DFT results

Within one-shot HSE06 on r2SCAN+rVV10 orbitals and geometries, a slab model of the orthorhombic Pca21 ZrO2 (001) surface (free-standing, 6 cation layers) (polar axis c, with 1 × (O²⁻ added on the positive face and O²⁻ taken off on the negative face) per 27 Å² cell, faces named by its polarization as cut) (remark: not checked against measurements; the film left that phase as it relaxed, and what it became depends on the search) is found to have a slab energy in excess of the bulk crystal divided by the total area of both surfaces of 1.463 J m⁻² and an energy difference E − E_m (m: bulk monoclinic P21/c phase) of 468.6 meV per cation. a slab model of the orthorhombic Pca21 Hf0.5Zr0.5O2 (111) surface (free-standing, 5 cation layers) (polarization along the c axis, alternating Hf/Zr layers, coverage of 6 H2O per 45 Å² on each surface) was studied in r2SCAN on r2SCAN+rVV10 geometries (remark: not checked against measurements; includes the effect of the field from its faces' net charge), where its slab energy in excess of the bulk crystal and free H2O at 0 K, divided by the total area of both surfaces equals -0.652 J m⁻² and its relative energy ΔE taking the bulk m-phase (P21/c) and isolated H2O at 0 K as zero equals -130.0 meV per cation. a free-standing (111) film of 2 cation layers cut from cubic P-43m HfO2 (bare) was studied in r2SCAN on r2SCAN+rVV10 geometries (remark: not checked against measurements; the film left that phase as it relaxed, and what it became depends on the search), where its slab energy in excess of the bulk crystal divided by the total area of both surfaces equals 1.180 J m⁻², its energy difference E − E_m (m: bulk monoclinic P21/c phase) equals 993.6 meV per cation and its absolute electrostatic potential energy difference between the vacuum regions on either side of the slab equals 0.00 eV.